Computed values

When a F–Ge defect pair (F_O–Ge_La) in A-type La2O3 (charge -1, spin 1/2, on the O site with 4 La at a mean 2.39 Å, about C1 symmetry, nucleus: La with 7 O at 2.35 to 2.81 Å, 3.9 Å from the atom with the most spin) is calculated with PBEsol on HSE06 geometries (remark: this charge is never the stable one; the isotropic part lacks core polarization), the isotropic hyperfine constant a_iso of ¹³⁹La is 19.5 MHz and the ¹³⁹La dipolar hyperfine term A_dip (A∥ = A_iso + 2A_dip) is 2.16 MHz.